Task: estimate the r2SCAN+rVV10 result for polar o-Hf<sub>0.5</sub>Zr<sub>0.5</sub>O<sub>2</sub> with 6.25% of the cations replaced by Ti ((001)-oriented film at -1% biaxial strain, single Hf<sub>15</sub>Zr<sub>15</sub>Ti<sub>2</sub>O<sub>64</sub> special quasirandom structure) (remark: not checked against measurements).
Answer: average clamped static dielectric constant 23.9, ε<sub>zz</sub>^S (static, z along the film normal) 25.2, one third of the trace of the optical dielectric tensor 5.03, long-axis (a) static dielectric constant, strain-clamped 20.9, static dielectric tensor component ε<sub>22</sub> at constant strain 25.6 and static dielectric constant parallel to the polarization axis c at constant strain 25.2

Q: What does r2SCAN give for HfO<sub>2</sub>:Be (3.12 cat%) in the monoclinic P21/c phase with compensating V_O on 1.56% of sites (polar-phase (001) in-plane lattice, ε<sub>∥</sub> = -2%, this phase in its lowest-energy epitaxial orientation, single quasirandom Hf<sub>31</sub>BeO<sub>63</sub> supercell) (remark: not checked against measurements)?
A: The average clamped static dielectric constant is 16.6, the static ε^S<sub>33</sub> in the film frame, long axis along the normal and twofold axis in the plane is 14.5, the one third of the trace of the optical dielectric tensor is 4.51, the minimum principal value of the static relative permittivity tensor at fixed strain is 14.0, the second-largest principal static permittivity at constant strain is 17.8 and the largest principal static dielectric constant at fixed strain is 18.1.